[r2SCAN molecular dynamics] β-Si3N4(0001) slab functionalized with 6.0 NH2 and 6.0 NH per square nanometre, onto which 2.7 HCl per square nanometre were added, one impact of a neutral 25 eV Ar atom, incident along the normal, on a line that passes 1.67 Å from Cl 1.9 Å above the top and 1.51 Å from H 0.5 Å above the top, slab at 0 K, depths below the host's highest atom, negative above it (remark: one trajectory, not a mean): shortest projectile–atom distance in the 201.1 fs snapshot = 3.11 Å
[r2SCAN molecular dynamics] Si(100)-(2×1), with one Cl on each dimer atom, one impact of a neutral 75 eV Ar atom, incident along the normal, aimed at a point 0.1 Å from the middle of the widest gap between the top atoms, on a line that passes 1.90 Å from Si 1.2 Å below the top and 0.15 Å from Si 2.5 Å below the top, slab at 0 K, depths below the host's highest atom, negative above it (remark: one trajectory, not a mean): shortest projectile–atom distance in the 0.7 fs snapshot = 3.72 Å, shortest projectile–atom distance in the 4.1 fs snapshot = 3.28 Å, shortest projectile–atom distance in the 7.5 fs snapshot = 2.92 Å, shortest projectile–atom distance in the 10.9 fs snapshot = 2.68 Å, shortest projectile–atom distance in the 14.4 fs snapshot = 2.60 Å, shortest projectile–atom distance in the 17.8 fs snapshot = 2.68 Å